| Compound | Symmetry | Case | Theory | Remark | Formation energy [eV/atom] |
|---|---|---|---|---|---|
| lithium-intercalated graphite (C6Li) | - | - | PBEsol | doubtful: it includes the strain energy of another functional's geometry | -0.05 |
| BiFeLaO6Sc | R3 | - | PBE | not the ground state; doubtful: it includes the strain energy of another functional's geometry | -2.34 |
| O8Ta3W | C2/m | - | PBEsol | - | -2.49 |
| CsRbRe2N4F4 | C2 | - | PET-MAD-S 1.6 (machine-learned potential) | - | -1.26 |
| Ga3Te2S | C2/m | - | PET-MAD-S 1.6+D3(BJ) (machine-learned potential) | - | -0.53 |
| calcite-type ScBO3 | R-3c | - | LDA | - | -3.40 |
| Au5Li2 | C2/m | - | revPBE+D3(BJ) | doubtful: it includes the strain energy of another functional's geometry | -0.29 |
| Hf3Mg2O8 | P6_3mc | - | PBEsol | - | -3.30 |
| Hf3ZrTi2N6 | Pm | - | PBEsol | - | -1.95 |
| HfS4V | P2/m | - | LDA | doubtful | -1.30 |
| Sb5Sc3Te12 | - | 2D form | PBE | - | -0.52 |
| ordered Sb2S1.5Te1.5 | P2_1/m | - | PBE+D3(BJ) | - | -0.21 |